{"compound": "C16H12FeN8", "space_group": "No. 15", "method": "HSE06", "computed least direct gap [eV]": 2.73, "computed band gap with spin-orbit coupling [eV]": 2.73}
{"compound": "LaVGe3", "space_group": "No. 194", "method": "r2SCAN", "states at the Fermi level [per eV per atom]": 0.12}
{"compound": "CaZnP", "space_group": "No. 12", "method": "r2SCAN", "bulk modulus [GPa]": 63}
{"compound": "AgNi2RuO6", "space_group": "R3", "method": "HSE06", "sizes of the largest moments within atomic spheres (Ni) [μB]": 1.66, "sizes of the largest moments within atomic spheres (Ru) [μB]": 1.42, "sizes of the largest moments within atomic spheres (Ag) [μB]": 0.60, "sizes of the largest moments within atomic spheres (O) [μB]": 0.21}
{"compound": "Ir2Si3", "space_group": "No. 194", "method": "r2SCAN", "bulk modulus [GPa]": 210}
{"compound": "Fr2NaPuI6", "space_group": "No. 225", "method": "r²SCAN+rVV10", "computed least direct gap [eV]": 1.07, "computed band gap with spin-orbit coupling [eV]": 0.80}
{"compound": "K2BeH4", "space_group": "No. 62", "method": "r2SCAN", "volume [Å³ per atom]": 14.4}
{"compound": "LiB2N2H11", "space_group": "No. 14", "method": "r²SCAN+rVV10", "electron density of states mass [m_e]": 2.3, "effective density of conduction states at 300 K [per cm³]": 8.7e+19, "distance to the next conduction band [eV]": 0.04, "hole mass [m_e]": 4.0, "hole density of states mass [m_e]": 7.5, "effective density of valence states at 300 K [per cm³]": 5.1e+20}
{"compound": "Cu3Zn", "space_group": "No. 44", "method": "r2SCAN", "unscreened plasma energy of free electrons [eV]": 8.25, "least unscreened plasma energy over polarisations [eV]": 8.04, "lowest plasmon [eV]": 12.84, "plasmonic quality −ε1/ε2 at 633 nm": 2.0, "sunlight absorbed by an opaque piece [%]": 20, "daylight through a 10 nm film [%]": 34}
{"compound": "Ca2AgZn5", "space_group": "Cmcm", "method": "r2SCAN", "colour CIELAB (L*)": 89, "colour CIELAB (a*)": 1, "colour CIELAB (b*)": 2, "colour CIELAB (C*)": 2}
{"compound": "TmCuS2", "space_group": "No. 62", "method": "HSE06", "remark": "4f levels left out", "computed band gap [eV]": 2.69}
{"compound": "CsRbMnBr4", "space_group": "No. 11", "method": "r²SCAN+U+rVV10", "nearest neighbours (Mn–Br) [Å]": 2.48, "nearest neighbours (Rb–Br) [Å]": 3.43, "nearest neighbours (Cs–Br) [Å]": 3.58}
{"compound": "BaPa2F11", "space_group": "No. 72", "method": "r2SCAN", "states at Fermi level with spin-orbit coupling [per eV per atom]": 0.58}
{"compound": "H-type lanthanum disilicate", "space_group": "No. 2", "method": "GW (G0W0 from r²SCAN)", "quasiparticle weight at valence top": 0.78, "quasiparticle weight at conduction bottom": 0.82}
{"compound": "Pd6Cu2In", "space_group": "No. 12", "method": "r2SCAN", "mean interband ε2 from 800 to 2500 nm": 54}
{"compound": "Sc3Ir4In", "space_group": "No. 166", "method": "r2SCAN", "interband ε2 (3 eV)": 8.8, "interband ε2 (5 eV)": 15}
{"compound": "C49 zirconium disilicide", "method": "r2SCAN", "interband ε2 (3 eV)": 20, "interband ε2 (5 eV)": 14}
{"compound": "Cs3InBr6", "space_group": "No. 84", "method": "HSE06", "computed band gap [eV]": 3.83}
{"compound": "LaMn2B6", "space_group": "Immm", "method": "r2SCAN", "bulk modulus [GPa]": 192}
{"compound": "La3Sc2Sn3", "space_group": "No. 193", "method": "r2SCAN", "mean Bader charge (La) [e]": 1.13, "mean Bader charge (Sc) [e]": 1.34, "mean Bader charge (Sn) [e]": -1.99}
{"compound": "CsGdMnSe3", "space_group": "No. 63", "method": "r²SCAN+rVV10", "nearest neighbours (Mn–Se) [Å]": 2.48, "nearest neighbours (Gd–Se) [Å]": 2.90, "nearest neighbours (Cs–Se) [Å]": 3.61}
{"compound": "Rb6ZnFeO5", "space_group": "No. 8", "method": "r²SCAN+U shifted to the HSE06 gap", "refractive index at long wavelengths": 1.78, "electronic permittivity": 3.15, "refractive index at 589 nm": 1.86, "birefringence at long wavelengths": 0.029, "birefringence at 589 nm": 0.054, "onset of direct absorption at 1 per μm [eV]": 2.43}
{"compound": "NH4V(HPO3)2", "space_group": "No. 36", "method": "r²SCAN+U+rVV10 shifted to the HSE06 gap", "refractive index at long wavelengths": 1.66, "electronic permittivity": 2.76, "refractive index at 589 nm": 1.68, "birefringence at long wavelengths": 0.076, "birefringence at 589 nm": 0.085, "Abbe number": 43}
{"compound": "InSn", "space_group": "No. 11", "method": "r2SCAN", "mean Bader charge (In) [e]": 0.07, "mean Bader charge (Sn) [e]": -0.07}
{"compound": "Rb2CuBr2Cl4", "space_group": "I4/mmm", "method": "r²SCAN+rVV10 shifted to the HSE06 gap", "refractive index at 589 nm (across c)": 2.02, "refractive index at 589 nm (along c)": 2.46}
{"compound": "HgCdS2", "space_group": "No. 33", "method": "r²SCAN+rVV10", "elastic constant (C11) [GPa]": 82.6, "elastic constant (C12) [GPa]": 55.0, "elastic constant (C13) [GPa]": 47.8, "elastic constant (C22) [GPa]": 82.0, "elastic constant (C23) [GPa]": 47.7, "elastic constant (C33) [GPa]": 93.9}
{"compound": "AgCoCrF6", "space_group": "P-31c", "method": "HSE06", "computed band gap [eV]": 4.71}
{"compound": "Rb2SrNpS4", "space_group": "P2/m", "method": "r²SCAN+rVV10 shifted to the HSE06 gap", "refractive index at 589 nm (at 38° from c)": 2.04, "refractive index at 589 nm (at 20° from a)": 2.23, "refractive index at 589 nm (along b)": 2.23}
{"compound": "Mg2Ir12P7", "space_group": "No. 174", "method": "r2SCAN", "permittivity at 633 nm (ε1)": 11, "permittivity at 633 nm (ε2)": 18}
{"compound": "Y3Pd4Al2", "space_group": "No. 12", "method": "r2SCAN", "unscreened plasma energy of free electrons [eV]": 3.90, "least unscreened plasma energy over polarisations [eV]": 2.79, "lowest plasmon [eV]": 12.37, "plasmonic quality −ε1/ε2 at 633 nm": 0.61, "sunlight absorbed by an opaque piece [%]": 37, "daylight through a 10 nm film [%]": 40}
{"compound": "Li3Pm2ErS6", "space_group": "C2/m", "method": "r2SCAN", "mean Bader charge (Li) [e]": 0.91, "mean Bader charge (Pm) [e]": 1.94, "mean Bader charge (Er) [e]": 1.96, "mean Bader charge (S) [e]": -1.43}
{"compound": "K3AuPb4", "space_group": "Pmmn", "method": "r2SCAN", "volume [Å³ per atom]": 38.1}